Compound, Symmetry, System, Functional, Remark, Total spin moment per cell [Bohr magnetons], Highest spin moment of any atom [Bohr magnetons]
Y2C3N6, "C2/m, no. 12", "Mn-for-Y substitution, substituted fraction x = 1/6", DFT-PBEsol, -, 4, 3.471
HgZn3S4, Pmn21, "Bi substituting for S (site 2 of 3), 1 in 16", DFT-PBEsol, -, 0.991, 0.197
HfSiO4, I41/amd, "Na substituting for Hf, 25% Na", DFT (r2SCAN), -, 2.999, 0.440
inverse spinel Co2TiO4, "Imma, no. 74", "neutral Ti antisite on the Co site (4-fold site), calculated in a cell of 28 atoms", TASK, "not the ground state; doubtful: the moment doesn't fit the electron count, so bands are partly filled on this k-mesh", 20, 2.635